DFT results

CaLa2TiO6 [P21/c], -1.5% uniaxial strain along [010] by DFT (PBEsol) → longest La–X distance (X = first-shell neighbor) 2.937 angstrom, average lateral strain 0.515 %
YLaSiGeO7 [P1], +3.6% biaxial strain in the (010) plane by DFT (PBEsol) → longest La–X distance (X = first-shell neighbor) 2.567 angstrom, relative change in the (010) interplanar spacing -3.460 %